* Zn7Al22O40 (zinc aluminum oxide) in C2: r2SCAN bulk elastic modulus 201 GPa
* LuCu3O6 (lutetium copper oxide) in C2/m: r2SCAN bulk elastic modulus 130 GPa
* Bi2Mg5NiO9 (bismuth magnesium nickel oxide) in Aem2: r2SCAN+U bulk elastic modulus 106 GPa
* Cu3PSe2S2 in Pc: r2SCAN bulk elastic modulus 79 GPa